{"compound": "TiMoTe4", "space_group": "P-6m2", "system": "biaxially strained by +1.5% in the (0001) plane", "method": "rev-vdW-DF2", "a-axis lattice constant [angstrom]": 3.691, "unit-cell edge length c [angstrom]": 13.61}
{"compound": "Ta4N5", "space_group": "I4/m", "measured": "a = 6.84, c = 4.241 Å (tetragonal)", "method": "r²SCAN", "a-axis lattice constant [angstrom]": 6.861, "unit-cell edge length c [angstrom]": 4.269}
{"compound": "PdSe", "space_group": "P42/mmc", "measured": "PdSe (P42/m): density = 7.8 g/cm³", "method": "PBEsol", "a-axis lattice constant [angstrom]": 3.654, "unit-cell edge length c [angstrom]": 6.412, "theoretical density [g/cm^3]": 7.194, "⟨dNN⟩ [angstrom]": 2.430, "average distance d_avg from Se to the 4 nearest atoms [angstrom]": 2.430}
{"compound": "Hf3ZrN4", "space_group": "P4/mmm", "system": "C substituting for N (next to 2 Hf and 4 Zr), 1 in 16", "method": "r²SCAN", "a-axis lattice constant [angstrom]": 3.207, "unit-cell edge length c [angstrom]": 9.092, "mean dopant-site bond length (CN = 6) [angstrom]": 2.247, "volume change per atom [%]": 0.537}